DFT results

4H-SiC, H(i)-Mg(Si) complex, 4H polytype, charge state +1, S = 1, at the quasi-cubic Si site, approximately Cs symmetry; PBEsol on HSE06 geometries (remark: such values missed their lab check; not corrected for spin contamination; values under 150 MHz may be the supercell's); electron spin dipole-dipole part of the fine-structure parameter D: 1038 MHz; magnitude of the zero-field splitting parameter E (spin-spin contribution only): 81 MHz
cubic diamond (C), Cl(C), 0 charge state, S = 3/2, near-C2v symmetry; PBEsol on HSE06 geometries (remark: such values missed their lab check; the ground state is unsure; not corrected for spin contamination); electron spin dipole-dipole part of the fine-structure parameter D: 1116 MHz; magnitude of the zero-field splitting parameter E (spin-spin contribution only): 211 MHz
α-quartz SiO2 (P3221, trigonal), O(i)-Sn(Si) complex, charge state +2, total spin 1, approximate point group C1; DD-PBE0 on HSE06 geometries (remark: such values missed their lab check; not corrected for spin contamination); electron spin dipole-dipole part of the fine-structure parameter D: 64703 MHz; magnitude of the zero-field splitting parameter E (spin-spin contribution only): 231 MHz
wurtzite ZnO (P63mc, hexagonal), V(Zn)-N(O) complex, charge state +1, total spin 1, approximate point group C1; PBEsol on HSE06 geometries (remark: such values missed their lab check; not corrected for spin contamination); electron spin dipole-dipole part of the fine-structure parameter D: 27712 MHz; magnitude of the zero-field splitting parameter E (spin-spin contribution only): 190 MHz
2H-AlN, Si(N), +1 charge state, spin-1, near-Cs symmetry; r²SCAN on HSE06 geometries (remark: such values missed their lab check; not corrected for spin contamination); electron spin dipole-dipole part of the fine-structure parameter D: 4463 MHz; magnitude of the zero-field splitting parameter E (spin-spin contribution only): 171 MHz